Calculated properties

Q: What does DFT-HSE06 give for an atomically thin sheet of ordered InSe0.5S0.5 [P-3m1, #164] (layer count 2)?
A: The valence band maximum below the vacuum level is 6.32 eV.

Q: What does r2SCAN+rVV10 give for Ce incorporated on the Si sublattice (Ce_Si) (site 2 of 2) in α-Si3N4 (sublattice concentration 1/12) (remark: doubtful: it includes the strain energy of another functional's geometry)?
A: The energy of substitution is 2.68 eV.

Q: What does DFT-PBEsol give for S substituting for As in Mg2AsBr [R3m] (14.3% S)?
A: The a-axis lattice constant is 4.354 Å, the c-axis lattice parameter is 20.62 Å, the ⟨d⟩ from the doped site to its 4 NNs is 2.473 Å and the change in cell volume per atom is -0.512 %.

Task: estimate the DFT-r2SCAN result for a neutral C interstitial defect (C_i) in TiPdGe [P31m, #157] (vs. pure elements, 27 atoms/cell).
Answer: defect formation energy 1.38 eV

Task: estimate the DFT-PBE result for a thin (111)-oriented layer of La2MnGa6 (about 10 Å thick, orientation given in the ordered crystal's axes, with germanium in place of the outermost gallium).
Answer: average DOS within approximately ±0.2 eV of the Fermi level 0.306 states/eV per atom, spin polarisation in the vicinity of the Fermi level -1.00 % and largest single-site spin moment (m_max) 3.357 Bohr magnetons

Q: What does r2SCAN+D3(BJ) give for ordered SnS1.5Se0.5 [P3m1, #156]?
A: The a-axis lattice constant is 3.700 Å and the c-axis lattice parameter is 12.05 Å.

Task: estimate the optB88-vdW result for an atomically thin sheet of ZrSn3Se8 [P-3m1, #164] (1 layer thick).
Answer: formation energy from the elements -0.43 eV/atom

Q: What does DFT-r2SCAN give for LaNbGe3 [P63/mmc] (remark: doubtful: it includes the strain energy of another functional's geometry)?
A: The formation energy from the elements is -0.67 eV/atom.